Calculated properties

1. AuBa4Rh2Zn in P-6m2, no. 187: r2SCAN cell length a 4.552 Å, c-axis lattice parameter 16.99 Å
2. L12 Fe3Pt in Pm-3m, no. 221, Ir(Fe), 1/24 substitution: PBEsol cell length a 3.683 Å, doped-site bond distance d_avg, averaged over the 12 nearest neighbours 2.615 Å, lattice volume change on a per-atom basis 0.796 %
3. In5Pt in I4/mcm, no. 140: r2SCAN cell length a 7.107 Å, c-axis lattice parameter 10.99 Å, density ρ 9.205 g/cc, mean NN distance 2.884 Å, smallest interatomic separation 2.747 Å
4. SSe3TaW in P-3m1, no. 164: r²SCAN+rVV10 cell length a 3.341 Å, c-axis lattice parameter 25.81 Å
5. Al2InLa9 in P4/mmm, no. 123, Y(La) (site 3 of 4), 1/18 substitution: r2SCAN cell length a 4.984 Å, c-axis lattice parameter 15.15 Å, doped-site bond distance d_avg, averaged over the 12 nearest neighbours 3.499 Å, lattice volume change on a per-atom basis -0.534 %
6. Ir4Mg3Ta in P4/mmm, no. 123, Pt(Ir), 1/16 substitution: PBEsol cell length a 4.376 Å, c-axis lattice parameter 6.232 Å, doped-site bond distance d_avg, averaged over the 8 nearest neighbours 2.703 Å, lattice volume change on a per-atom basis 0.277 %
7. As5Ga6P in Pmm2, no. 25, Pb(Ga) (site 3 of 4), 1/12 substitution: r2SCAN cell length a 4.015 Å, unit-cell parameter b 12.19 Å, c-axis lattice parameter 5.682 Å, doped-site bond distance d_avg, averaged over the 4 nearest neighbours 2.740 Å, lattice volume change on a per-atom basis 3.951 %
8. Fe5Co2Ni in R3m: r2SCAN cell length a 4.014 Å, c-axis lattice parameter 19.71 Å
9. AgCNO in P21/m, no. 11, Br(C), 1/8 substitution: r²SCAN+rVV10 cell length a 3.384 Å, unit-cell parameter b 6.081 Å, c-axis lattice parameter 5.553 Å, doped-site bond distance d_avg, averaged over the 2 nearest neighbours 1.750 Å, lattice volume change on a per-atom basis 1.675 %
10. InPtRh2 in I4/mmm, no. 139: r2SCAN cell length a 4.032 Å, c-axis lattice parameter 7.616 Å
11. Cu2InPd2Sn in I4mm, no. 107: r2SCAN cell length a 3.861 Å, c-axis lattice parameter 13.41 Å, density ρ 9.526 g/cc, mean NN distance 2.658 Å, smallest interatomic separation 2.615 Å
12. ScZr2Al3 in Imma: r2SCAN cell length a 4.294 Å, unit-cell parameter b 8.336 Å, c-axis lattice parameter 12.89 Å, density ρ 4.437 g/cc, mean NN distance 2.984 Å, average distance between Zr and its 12 nearest neighbours 3.005 Å
13. HfN3NbTa in P3m1, no. 156: r2SCAN cell length a 3.007 Å, c-axis lattice parameter 16.74 Å
14. As3Ga7P3Sb in Imm2, no. 44, Sn(As) (site 2 of 3), 1/6 substitution: r2SCAN cell length a 3.987 Å, unit-cell parameter b 3.985 Å, c-axis lattice parameter 40.27 Å, doped-site bond distance d_avg, averaged over the 4 nearest neighbours 2.584 Å, lattice volume change on a per-atom basis 1.864 %
15. FeNb2Rh9 in P4/mmm, no. 123: PBEsol cell length a 3.819 Å, c-axis lattice parameter 11.42 Å
16. antifluorite magnesium methanide, Y(Mg), 1/32 substitution: r2SCAN cell length a 5.457 Å, doped-site bond distance d_avg, averaged over the 4 nearest neighbours 2.406 Å, lattice volume change on a per-atom basis 1.929 %